DFT-PBE run on CsPt2Zn(001) surface [Cmmm] finished: WF = 1.43 eV
DFT-PBE run on Rb4LiSiO4(130) surface [I-4] finished: WF = 1.52 eV